Simulation summary

At the r²SCAN+rVV10 level, MnHfVO₈ (space group #2) shows a formation energy of -2.27 eV/atom. According to RPBE, LuCoSi (101) (space group #62) has an adsorption energy of O by RPBE of -1.81 eV, an adsorption energy of NH2 by RPBE of -0.96 eV and an adsorption energy of O less that of NH2 by RPBE of -0.85 eV. At the r²SCAN+U level, AlV2O2(BO3) (space group Pbam) shows a density of 4.33 g/cm³ and an energy above competing phases of 11 meV/atom. At the r²SCAN level, ZrGeSi (010) (space group #63) (remark: on (010), next to Ge and Zr) shows a barrier to splitting gaseous H2 in r2SCAN of 0.74 eV, a transition-state energy for splitting H2 in r2SCAN of 0.74 eV and an energy of H2's fragments side by side in r2SCAN of 0.64 eV. At the HSE level, K3TaF8 (space group P63mc) shows a calculated band gap of 5.80 eV. According to RPBE, MnIn₄As₅ (120) (space group #82) (slab: large) has an adsorption energy of H by RPBE of 0.51 eV, an adsorption energy of CO by RPBE of -0.44 eV and an adsorption energy of H less that of CO by RPBE of 0.95 eV. According to HSE, LaCu₇In₆O₁₄ (space group #148) has a density of 6.22 g/cm³ and an energy above competing phases of 26 meV/atom. According to r²SCAN, LaCu₄Ag (space group #216) has a bulk modulus of 104 GPa. At the r²SCAN level, Cu₄Mg₄NiO₉ (601̄) (space group #12) shows a surface energy of 0.81 J/m2. At the HSE level, Cu2ThZrN2Se2 (space group Pmma) shows a magnetic moment of 0.00 μB/atom. At the r²SCAN level, BaPbAl4B4O14 (space group Amm2) shows a volume of 11.7 Å³/atom. At the r²SCAN+rVV10 level, ZnB₂O₄ (zinc metaborate) (space group #122) shows a formation energy of -2.34 eV/atom.